formula; space group; functional; result; lab value
wurtzite-derived CdGeN2; -; Boltzmann equation in r2SCAN; "off-diagonal share of the lattice thermal conductivity at room temperature from r2SCAN Boltzmann transport 0.50 %; ratio of κL in the most conductive direction to that in the least conductive at room temperature (Boltzmann transport, r²SCAN) 1.18; lowest directional κL at room temperature (r2SCAN, phonon BTE) 23.37 W/m-K; mean ratio of phonon line width to phonon frequency at room temperature (DFT-BTE, r2SCAN) 0.74 %; directionally averaged lattice thermal conductivity κL at room temperature from the r2SCAN phonon BTE 26.11 W/m-K"; -
cubic Cs2AgSbBr6 (110) surface; -; r2SCAN+rVV10; surface energy per unit area 0.27 J/m²; -
rhombohedral Mg3Ir2In2 (01-15) surface; R-3m, rhombohedral; DFT-r2SCAN; surface energy per unit area 1.12 J/m²; -
cubic Mn3GaC; Pm-3m, cubic; DFT-r2SCAN; "shear modulus 69 GPa; modulus of elasticity in tension 173 GPa"; -
Bi3Se4Br; C2/m; DFT-HSE06; calculated band gap Eg 1.57 eV; -
tetragonal NaMg4Ag5 (001) surface; P4/mmm, tetragonal; DFT-r2SCAN; surface energy per unit area 0.54 J/m²; -
orthorhombic Ti2VC3; Immm, orthorhombic; r2SCAN with the coupling to phonons; r2SCAN electronic specific heat coefficient γ, including any spin-orbit correction 7.43 mJ/(mol K²); -
cherepanovite (RhAs); -; DFT (LDA); "calculated density 9.84 g/cm³; energy relative to the most stable decomposition products -6 meV/atom; N(EF) 0.46 per eV per atom"; density = 9.72 g/cm³ (cherepanovite)